Simulation summary

crystal	system	method	remark	onset of the O K-edge absorption (where the cross-section reaches 0.25 Mb) [eV]	centroid of the O K-edge absorption (over 528 to 548 eV) [eV]	peak energy of the O K-edge absorption (1st of 2 peaks) [eV]	peak energy of the O K-edge absorption (2nd of 2 peaks) [eV]
amorphous InGaZnO₄	O atom (of a hydroxyl; neighbours Zn at 1.96 Å (which has 4 O), Zn at 2.14 Å (5 O), Ga at 2.30 Å (6 O); H at 0.983 Å; 0.98 Å from the defect) at interstitial H (charge +1; as a hydroxyl; nearest metals Ga at 2.5 Å, Zn at 2.5 Å, Zn at 2.7 Å, Ga at 2.8 Å and Ga at 3.0 Å), broadened by 1 eV, energy scale aligned to the experimental peak of ZnO	LAK with a full core hole on r2SCAN geometries	such values missed their lab check; a learned potential made the glass; includes a lasting rearrangement of the glass	533.59	539.47	536.5	538.8